Calculated properties

formula; space group; case; theory; remark; result
gaseous Au(NH3); -; name: amminegold; PBE0-D3(BJ)//ωB97X-D3(BJ); not checked against measurements; "vertical ionization energy 7.06 eV; adiabatic ionization energy 6.79 eV; vertical first electron affinity 0.72 eV; EA_ad (anion is a loosely bound fragment complex) 1.83 eV; vertical detachment energy of the anion (weakly bound fragments) 2.31 eV"
epsilon-NiIn; -; orientation-averaged, single crystal, diffuse surface scattering (p = 0); RPBE + a Boltzmann size-effect model; "not checked against measurements; its bulk resistivity comes from a calculation that missed its lab check"; "295 K resistivity of a 5 nm-thick film 48.5 μΩ cm; 295 K resistivity of a 10 nm-thick film 35.1 μΩ cm; 295 K resistivity of a 20 nm-thick film 27.6 μΩ cm; 295 K resistivity of a 50 nm-thick film 22.8 μΩ cm"
amorphous HfO2 with 6.7 OH per 100 Å² of surface; -; "reaction O-H* + Ru(tmm)(CO)3 → O-Ru(CO)3(tmm·H)* (Ru(tmm)(CO)3 = tricarbonyl(trimethylenemethane)ruthenium) at a full inhibitor layer of (dimethylamino)trimethylsilane (bound by SiMe3(NMe2) + H* → SiC3H9* + C2H7N; 2.5 per nm²), supercell area of 1.19 nm²"; HSE06-D3(BJ)//r2SCAN+rVV10; "not checked against measurements; from a constrained structure, not a true saddle; one patch of a glass that a learned potential made"; "transition-state energy referenced to the reactants at infinite separation 1.52 eV; activation barrier from the adsorbed state 2.30 eV; increase in TS energy caused by the inhibitor, relative to the uninhibited surface, each at its best site 1.13 eV"
RhSi; Pnma; random vacancies on the Si sublattice, 12% of Si sites, equivalent to 6.0 per 100 total lattice sites, no thermal vibrations, isotropic average; PBEsol + Kubo-Greenwood; "not checked against measurements; may be somewhat high, as the method gives the perfect crystal a resistivity too; the host has few or slow carriers, so it may be off severalfold; a cell changed shape, which a film might not allow"; "residual resistivity ρ0 183 μΩ cm; residual electrical resistivity normalized by defect concentration 30 μΩ cm per % of sites"
H_O defect, a single H in place of O, in a-InGaZnO4; -; q = 0, H–Zn = 1.72 Å, H–In = 1.99 Å, nearest O at 2.60 Å from H; DFT-r2SCAN; a learned potential made the glass; Bader charge of H -0.43 e
the reaction CH3C(CH2)NH2* → CH3C(CH2)NH* + H* on Cu(111); -; -; r2SCAN+rVV10//rev-vdW-DF2; the same calculation in rev-vdW-DF2 missed its lab check; "activation energy (Ea) relative to the adsorbed reactant state 1.22 eV; transition-state energy relative to the gas-phase reactant 0.15 eV"
diamond cubic Si; Fd-3m; N–N defect pair (N_{i}–N_{i}), charge 0, C2h symmetry, local vibrational mode: the 7th highest of 8, mostly of atoms other than the defect's N and N; DFT-r2SCAN; -; "fraction of the mode's kinetic energy on a Si atom 1.73 Å from the defect's N atom (largest fraction among 4 such atoms) 0.25; fraction of the mode's kinetic energy on a Si atom 1.73 Å from the defect's N atom (2nd largest fraction among 4 such atoms) 0.24; normalized kinetic energy distribution (KED) weight of the Si atom contributing most to the mode out of 4 nearby 0.09; mode kinetic energy fraction on the 2nd-largest contributor of 4 nearby Si atoms 0.09; fractional contribution of a nearby silicon atom to the kinetic energy of the mode (3rd highest of 4 such contributions) 0.06; fraction of the mode's kinetic energy on a nearby Si atom (4th largest contribution among 4 such atoms) 0.06"
gaseous ClF3; -; name: chlorine trifluoride; ωB97M-V without VV10//ωB97X-D3(BJ); not checked against measurements; α_iso (static, electronic) 4.06 Å³